With r²SCAN+rVV10, we obtain for Rh3 Te8 (R3̄) an atomic volume of 24 Å^3/atom.
With r²SCAN (Freysoldt), we obtain for threefold-coordinated oxygen vacancy adjacent to Mg in HfO₂ at Δμ(O) = −2 eV (remark: Fermi level 2 eV below the conduction edge) a ΔE_form of 2.02 eV.
With r2SCAN, we obtain for LaPt6B2 (C2/m) a density of 15.41 g cm⁻³, a cohesive energy of 6.31 eV atom⁻¹ and a Fermi-level density of states of 0.329 per eV per atom.
Calculations on strontium hydroxide chloride (P6₃mc) with HSE06 yield a calculated smallest direct band-gap energy Eg,dir of 6.59 eV.
Calculations on Hg1 P14 Pb1 (Pnma) with r2SCAN yield a magnetic moment per atom of 0.0 μB/atom.
Measurements on GaSbO4 (tetragonal, P42/mnm) find a density of 6.57 g/cm³ (powder, from lattice parameters, X-ray density). With r²SCAN+rVV10, we obtain for gallium antimonate (P2₁/c) a density of 6.59 g cm⁻³ and a cohesive energy of 4.74 eV atom⁻¹.
With r²SCAN+U, we obtain for monoclinic sodium manganese dioxide a calculated E_gap of 2.2 eV.
Calculations on BaIr2B2 (I4/mmm) with PBE yield a magnetic moment per atom of 0.0 μB/atom.